Calculated properties

r2SCAN+U run on FeIn(BO3)2 (R-3) finished: atomic volume = 9.7 A^3/atom
DFT (r2SCAN) run on Ba4NiRe2O12 (R3m) (remark: the magnetic order is undecided) finished: site magnetic moment (max.) = 1.61 Bohr magnetons, volume magnetization μ0M = 0.09 T, energy advantage of parallel spin alignment over the best alternative arrangement = 0.0 meV per magnetic atom
DFT (r2SCAN) run on Ag₂BeSnTe₄ (I4̄), (100) face finished: specific surface energy = 0.44 J/m^2
r2SCAN+U run on Ca₈MgZnFe₆Si₁₆O₄₈ (C2) finished: atomic volume = 11.2 A^3/atom
hybrid DFT (HSE06) run on SrHfP₂ (R3̄m) finished: volumetric mass density = 6.01 g/cm3, ΔE vs. competing phases = -44 meV/atom
r2SCAN+rVV10 run on Cu2HgSiSeS3 (Cm) finished: formation energy per atom = -0.46 eV per atom
r2SCAN+rVV10 run on KH2AsO4 (Fdd2) finished: bulk modulus B0 = 31 GPa
r2SCAN, against HSE06's band edges run on rutile SnO₂ (P4₂/mnm), nitrogen substituting for oxygen finished: donor transition level below the conduction band minimum = 2.76 eV, deepest defect level measured from the nearest band edge = 0.27 eV, acceptor CTL w.r.t. VBM = 2.57 eV, classical energy barrier to non-radiative capture at the defect = 0.79 eV, photon energy at the acceptor emission maximum = 1.67 eV
DFT (r2SCAN) run on ScAl₇N₈ (Cm), (001) face (remark: from the mean of two faces 1.8 eV apart; about 0.4 eV more on a face of like energy) finished: semi-local DFT electron affinity (EA) = 0.89 eV, semi-local DFT ionization potential (IP) = 5.55 eV
DFT (r2SCAN) run on ScSbSe₃ (Pnma) finished: electronic dielectric permittivity εel (r2SCAN meta-GGA) = 9.47
r2SCAN+rVV10 run on Li2Pd2Al (R-3m) finished: net magnetization = 0.00 μB per atom
the study of doping limits (r2SCAN, against HSE06's band edges) run on CuAl₂AsSe₂ (I4̄m2) finished: n-type doping limit below the CBM = 0.76 eV, lowest Fermi level attainable by p-type doping, referenced to the VBM = 0.13 eV
DD-RSH-CAM with spin-orbit coupling run on NaSrHfNbO₆ (F4̄3m) finished: calculated energy band gap = 5.13 eV
DFT (r2SCAN) run on NiPd₂F₉ (P321) finished: atomic volume = 12.8 A^3/atom
DFT (r2SCAN) run on CoBe₃ (Immm) finished: calculated energy band gap = 0.00 eV
DFT (r2SCAN) run on GdIr (Cmcm) (remark: the magnetic order is undecided) finished: net magnetization = 0.00 μB per atom
DFT (r2SCAN) run on Sc₂₀O₁₉ (I4/m), (120) face finished: adsorption energy of the undissociated NH₃ molecule with the r²SCAN meta-GGA = -1.13 eV
DFT (r2SCAN) run on CaSc₄O₆ (Cmcm), (130) face finished: adsorption energy of the undissociated CH₄ molecule with the r²SCAN meta-GGA = -0.19 eV
r2SCAN+rVV10 run on K₂Ag₂GeSe₄ (Fddd) finished: net magnetization = 0.00 μB per atom
DFT (r2SCAN) run on Cs2NaInF6 (Fm-3m) finished: bulk modulus B0 = 41 GPa
RPA, on RPBE's structures run on Li₂Pt (P6/mmm), (101̄0) face, sites: 1 finished: ΔE_ads of CO at the RPA level = -1.37 eV
DFT (r2SCAN) run on Sm₃AuO₆ (P1̄), neutral vacant oxygen site (remark: 4f moments left out) finished: ΔM_tot per vacancy = 0.00 Bohr magnetons
HSEsol run on CaYBiSe₄ (P2/m) finished: calculated direct gap Eg^dir = 1.89 eV, volumetric mass density = 5.54 g/cm3, ΔE vs. competing phases = 23 meV/atom
DFT (r2SCAN) run on Nb₂AlB₆ (P6/mmm) finished: formation energy per atom = -0.49 eV per atom